{"formula": "H atom transfer from adsorbed CH3CH2CH3 to the Si-terminated (112) surface of tetragonal MoSi2, leaving CH3CH2CH2*", "xc": "rev-vdW-DF2", "remark": "this method missed its lab check", "E_TS − E_IS, with the adsorbed reactant as initial state [eV]": 1.41, "energy of the activated complex relative to the reactant in the gas phase [eV]": 1.09}
{"formula": "reaction of adsorbed NH2 with adsorbed O to form adsorbed NH and adsorbed OH on the Si-terminated (10-12) facet of NbSi2", "xc": "optB88-vdW//rev-vdW-DF2", "remark": "the same calculation in rev-vdW-DF2 missed its lab check; the surface itself rearranges; the barrier may be too low, as DFT didn't follow the whole path", "activation barrier from reactants adsorbed at infinite separation [eV]": 1.29}
{"formula": "free-standing HfO2 slab (parent phase: monoclinic P21/c, orientation: (110), cation layers: 8)", "case": "H2O uptake: 1 per 38 Å² per face", "xc": "r2SCAN+rVV10", "remark": "not checked against measurements", "interlayer relaxation between cation layers 1 and 2 relative to the bulk (numbered from the surface, averaged over both faces) [%]": -11.1, "interlayer relaxation between cation layers 2 and 3 relative to the bulk (numbered from the surface, averaged over both faces) [%]": 4.7, "interlayer relaxation between cation layers 3 and 4 relative to the bulk (numbered from the surface, averaged over both faces) [%]": -3.1, "interlayer relaxation between cation layers 4 and 5 relative to the bulk (numbered from the surface, averaged over both faces) [%]": 1.9}
{"formula": "alumina", "sg": "R-3c", "case": "cleavage on the (10-10) plane, corundum structure, cleaved between layers 1.15 Å apart, both surfaces O-terminated", "xc": "r2SCAN", "remark": "not checked against measurements; may depend on the slab's thickness", "relaxed cleavage energy (sum over both faces, 1×1 cell) [J m⁻²]": 4.93}
{"formula": "bare Mo(110)", "case": "dicarbonyl(methylcyclopentadienyl)(nitrosyl)molybdenum adsorbed on a full inhibitor layer of butanethiol (bound by BuSH → C4H9S* + ½ H2; 5.9 per nm²), 1.54 nm² cell", "xc": "r2SCAN+rVV10", "min. d(H···H) between adsorbate and inhibitor [Å]": 2.31, "vertical distance of the precursor's Mo above the undisturbed layer's highest heavy atom [Å]": 3.6, "total Bader charge of the adsorbed molecule [e]": -0.08}
{"formula": "HCN on α-cristobalite SiO2(101) with 4.9 single silanols per nm²", "case": "associative (non-dissociative) adsorption at 0.61 nm⁻²", "xc": "rev-vdW-DF2//r2SCAN+rVV10", "remark": "the same calculation in r2SCAN+rVV10 missed its lab check", "electronic adsorption energy ΔE_ads, exothermic negative [eV]": -0.56}
{"formula": "gallium oxide", "sg": "C2/m", "case": "β-Ga₂O₃ prototype, setting b < c < a, β = 104°, tensile axis ∥ [010], other σ_ij = 0", "xc": "r2SCAN", "true tensile stress at 1% strain [GPa]": 2.71, "true tensile stress at 2.5% strain [GPa]": 6.52, "true tensile stress at 5% strain [GPa]": 12.1, "true tensile stress at 7.5% strain [GPa]": 16.6}
{"formula": "amorphous oxide of In and Zn in the atomic ratio 1:3", "case": "In atom (bonded to 6 O; 3.68 Å from the defect) at an O vacancy holding one H (charge +1; as H on metal; the missing O was bonded to 2 In and 2 Zn; nearest metals Zn at 1.8 Å, In at 2.2 Å, In at 2.4 Å, Zn at 2.6 Å and Zn at 3.0 Å)", "xc": "HSE06 on r2SCAN geometries", "remark": "such values missed their lab check, which had only other elements; a learned potential made the glass", "C_Q (e²qQ/h) of ¹¹⁵In [MHz]": 118}
{"formula": "tetragonal Hf0.5Zr0.5O2:Ce (P42/nmc, Ce at 37.5% of cations)", "case": "fully relaxed, single Ce12Hf10Zr10O64 SQS", "xc": "PBEsol", "remark": "the same calculation in r2SCAN+rVV10 missed its lab check", "energy relative to the antipolar Pbca phase [meV per formula unit]": -29.1}
{"formula": "trigonally bonded (sp²) a-BN", "case": "reaction B-N + NH3 → B-NH2 + H-N of one molecule with one B-N bond, one typical site with d(B–N) = 1.46 Å, CN(attacked B) = 3 N, CN(leaving N) = 3 B, ∠B–N–B = 106° and 128° to this bond, no molecule present yet", "xc": "r2SCAN+rVV10", "remark": "the glass is a bond-switching model", "net Bader charge of the boron atom under attack [e]": 2.27, "net atomic charge of the leaving N from Bader analysis [e]": -2.29}
{"formula": "Si–Si bond cleavage by water in the Si cluster model Si(OH)3-SiH3 in the aqueous phase", "case": "neat H₂O, 4 added explicit H₂O, associative route other than the lowest-lying one located", "xc": "r2SCAN-D4/SMD//B3LYP-D4", "remark": "this method missed its lab check", "effective activation Gibbs energy at 25 °C (maximum rise above the lowest preceding minimum, reactants included) [kJ mol⁻¹]": 87.6}
{"formula": "In-O bond-breaking reaction in aqueous etching of In silicate by the F⁻ ion (cluster model In(OH)2(H2O)-OSi(OH)3)", "case": "3 additional explicit waters, etchant concentration 1 mol/L, via initial coordination of the entering group to the metal", "xc": "B3LYP-D4/C-PCM", "remark": "this method missed its lab check; the metal has fewer neighbors than in many solids, so may react far more easily than its film; the metal may hold too few waters; ωB97M-V's barriers on metals are below measured ones; forms with a further bridge, which can be much lower, were left out", "increase in Gibbs energy at 25 °C across the pair of points setting the barrier in ωB97M-V [kJ mol⁻¹]": 23.6}
{"formula": "non-crystalline InGaZnO4 formed by cooling at 270 kelvin per picosecond", "case": "O atom (bonded to 2 Ga and 1 Zn; 3.08 Å from the defect) at an O vacancy holding two H (charge 0; as two H on metals; the missing O was bonded to 3 Zn; nearest metals Zn at 1.6 Å, Zn at 2.1 Å, Zn at 2.3 Å, Zn at 3.1 Å and In at 3.7 Å)", "xc": "r2SCAN", "remark": "not checked against measurements; a learned potential made the glass; with the core hole its sign may differ", "initial-state ΔBE(O 1s) vs. the O mean in the defect-free film [eV]": -0.08, "initial-state chemical shift of the O 1s XPS binding energy from the same atom's defect-free value [eV]": 0.04}
{"formula": "Si(111):H with one H per top Si", "case": "etch step (*Si)SiF3 + HF(g) → *SiH + SiF4(g) (HF breaking the last Si-Si back bond), lateral cell area of 1.15 nm²", "xc": "transition-state theory on HSE06-D3(BJ)//r2SCAN+rVV10", "remark": "r2SCAN+rVV10 missed its lab check on barriers", "log10 of the rate per vacant site in s⁻¹ for barrier crossing from the gas phase, 1 Torr and 25 °C": -20.4, "log10 of the rate per vacant site in s⁻¹ for barrier crossing from the gas phase, 1 Torr and 250 °C": -10.6, "log10 of the rate per vacant site in s⁻¹ for barrier crossing from the gas phase, 1 Torr and 600 °C": -5.3, "log10 k_ads→TS (s⁻¹) at 25 °C, adsorbed state as reactant": -14.0, "log10 k_ads→TS (s⁻¹) at 250 °C, adsorbed state as reactant": -3.2}
{"formula": "a shorted capacitor of polar (Pca21) Hf0.5Zr0.5O2 (001) between Cu(001) electrodes", "case": "8 cation planes thick, ordered alloy, fcc Cu strained to fit the film, abrupt single-domain model, polarization counted from cubic fluorite, at the interface that the polarization points toward", "xc": "r2SCAN+rVV10", "remark": "not checked against measurements", "distance between the film's outermost cation plane and the first electrode plane [Å]": 2.39, "rumpling of the electrode's first atomic plane [Å]": 0.04, "areal charge density σ of the nearer electrode half from Bader analysis [e/nm²]": -1.28, "avg. Bader charge, outermost film O [e]": -1.27, "maximum height of the film's O atoms above its outermost cation plane [Å]": 0.36}
{"formula": "indium phosphide", "sg": "F-43m", "case": "slip by 1/2[1-10] on (111), shuffle set, normal strain of +3% (positive = tensile), energies as enthalpies at that constant normal stress", "xc": "LDA on r2SCAN geometries", "remark": "not checked against measurements", "unstable stacking fault energy γ_usf with in-plane relaxation also allowed [mJ/m²]": 878}
{"formula": "the gas-phase dissociative electron attachment e⁻ + GaMe2(AsH3) → GaMe(AsH3)⁻ + CH3", "xc": "B2GP-PLYP-D3(BJ)//ωB97X-D3(BJ)", "remark": "not checked against measurements", "0 K thermochemical threshold energy [eV]": 1.50}
{"formula": "bare (0001) face of ruthenium", "case": "reaction HfCp2Cl2 → Hf(C5H5)2Cl* + Cl* (HfCp2Cl2 = dichlorobis(cyclopentadienyl)hafnium) at a full inhibitor layer of (dimethylamino)trimethylsilane (bound by SiMe3(NMe2) → SiC5H14N* + ½ H2; 1.9 per nm²), less one molecule per cell,, lateral cell area: 1.57 nm²", "xc": "rev-vdW-DF2//r2SCAN+rVV10", "remark": "not checked against measurements", "reaction energy before product desorption, relative to the separated reactants [eV]": -1.39}
{"formula": "gas-phase reaction Mg(NMe2)2 → Mg(NMe2) + NMe2", "xc": "PBE0-D3(BJ)", "d(Mg-N) to the leaving ligand in the reactant [Å]": 1.894, "Wiberg-Mayer bond order to the leaving group (total)": 0.39, "relaxed force constant of the bond that breaks [N/m]": 267, "sum of Bader atomic charges over the leaving ligand in the reactant [e]": -0.84, "non-ZPE-corrected dissociation energy to fragments in their unrelaxed geometries [kJ mol⁻¹]": 267}
{"formula": "Σ19 (116)[1-10] symmetric tilt grain boundary in bcc Ta", "xc": "PBEsol + SOC + Landauer transport", "remark": "the same calculation in r2SCAN missed its lab check", "specific resistance [fΩ m²]": 0.655, "average reflection probability R [%]": 54.2, "conductance per area from the Landauer formula [×10¹⁵ S/m²]": 0.8271}
{"formula": "HfO2 in the antipolar Pbca structure with a cation-site Ti doping level of 18.8%", "case": "fully relaxed, single Hf26Ti6O64 SQS", "xc": "HSE06 on r2SCAN+rVV10 geometries", "remark": "not checked against measurements", "energy difference from the polar Pca2_1 phase, E − E(Pca2_1) [meV per formula unit]": 0.2}
{"formula": "gas-phase dissociative ionization e⁻ + Y(OMe)2 → Y(OMe)⁺ + OCH3 + 2 e⁻", "xc": "CCSD(T)//ωB97X-D3(BJ)", "remark": "not checked against measurements", "0 K thermochemical threshold energy [eV]": 10.44}
{"formula": "gaseous ZnMe(OtBu)", "case": "name: (tert-butoxo)(methyl)zinc", "xc": "ωB97M-V//ωB97X-D3(BJ)", "remark": "not checked against measurements", "vertical ionisation energy (VIE) [eV]": 9.12, "adiabatic IE [eV]": 8.70}
{"formula": "an isolated pair of neutral Pd and Cs atoms", "case": "lowest electronic state found, positive if the Cs end is positive", "xc": "scalar-relativistic r2SCAN", "μ at 1.4 Å separation [D]": 3.65, "μ at 1.5 Å separation [D]": 4.03, "μ at 1.6 Å separation [D]": 4.44, "μ at 1.8 Å separation [D]": 5.21, "μ at 2 Å separation [D]": 5.83, "μ at 2.2 Å separation [D]": 6.27}